First-principles data

NaLi2SbBr6 (R-3); PET-OMat-S (machine-learned potential); lowest Γ-point phonon frequency excluding acoustic modes (imaginary reported as negative): 46.84 cm-1
MgLu₃N (No. 221); r²SCAN; theoretical density: 8.867 g/cm^3; ⟨d_NN⟩: 2.558 Å; a: 4.725 Å; mean distance between the lutetium site and the 2 closest atoms: 2.362 Å
SrLuCuS₃ (No. 63); PBEsol; maximum zone-centre phonon frequency ω_max of the modelled cell: 306.8 cm-1
Pb3CdSe4 (C2/m), -1.5% biaxial strain in the (010) plane; SevenNet-0 (machine-learned potential); atomic volume: 28.0 Å³/atom
Y4ZnGa3 (P4/mmm); LDA (VWN); density of states N(E) averaged over approximately E_F ± 0.2 eV: 0.555 states/eV per atom
MgZnPbSnSe₄ (No. 10); PBEsol; lowest Γ-point phonon frequency excluding acoustic modes (imaginary reported as negative): 35.91 cm-1
Al₄Se₃Po₂ (No. 12); PBEsol; formation energy from the elements: -0.40 eV atom⁻¹
KYS₂ (No. 166), +2% biaxial strain parallel to (112̄0); HSE06 (remark: without LO-TO splitting); maximum zone-center phonon frequency (no LO-TO splitting): 268 cm-1